DFT results

At the r2SCAN+rVV10 level, amorphous Sb22Ge8S70 (remark: a learned potential made the glass) shows a harmonic specific heat at 500 K of 0.436 J/g·K and a harmonic specific heat at 600 K of 0.441 J/g·K.
At the r2SCAN+rVV10 level, amorphous 52.5HfO₂-38.3SiO₂-9.3Al₂O₃ (mol%) (remark: a learned potential made the glass) shows a harmonic specific heat at 100 K of 0.146 J/g·K, a harmonic specific heat at 150 K of 0.223 J/g·K, a harmonic specific heat at 200 K of 0.287 J/g·K, a harmonic specific heat at 250 K of 0.338 J/g·K, a harmonic specific heat at 300 K of 0.378 J/g·K and a harmonic specific heat at 400 K of 0.435 J/g·K.
At the r2SCAN+rVV10 level, amorphous As₂₀Ge₁₄Se₆₆ (remark: a learned potential made the glass) shows a harmonic specific heat at 500 K of 0.316 J/g·K and a harmonic specific heat at 600 K of 0.318 J/g·K.
At the r2SCAN+rVV10 level, amorphous As15Te33S26Se26 (remark: a learned potential made the glass) shows a harmonic specific heat at 500 K of 0.297 J/g·K and a harmonic specific heat at 600 K of 0.299 J/g·K.
According to r2SCAN+rVV10, amorphous 37Al₂O₃-63TiO₂ (mol%) (remark: a learned potential made the glass) has a harmonic specific heat at 100 K of 0.226 J/g·K, a harmonic specific heat at 150 K of 0.389 J/g·K, a harmonic specific heat at 200 K of 0.527 J/g·K, a harmonic specific heat at 250 K of 0.637 J/g·K, a harmonic specific heat at 300 K of 0.722 J/g·K and a harmonic specific heat at 400 K of 0.836 J/g·K.
According to r2SCAN+rVV10, amorphous Hf83Lu17 oxynitride with 50% N (remark: a learned potential made the glass) has a harmonic specific heat at 500 K of 0.281 J/g·K and a harmonic specific heat at 600 K of 0.290 J/g·K.
At the r2SCAN+rVV10 level, amorphous Si₅₄B₃₄C₁₂ (2.315 g/cc) (remark: a learned potential made the glass) shows a harmonic specific heat at 500 K of 1.05 J/g·K and a harmonic specific heat at 600 K of 1.10 J/g·K.
At the r2SCAN+rVV10 level, amorphous 34.2Ta₂O₅-34.9SiO₂-30.9TiO₂ (mol%) (remark: a learned potential made the glass) shows a harmonic specific heat at 500 K of 0.471 J/g·K and a harmonic specific heat at 600 K of 0.492 J/g·K.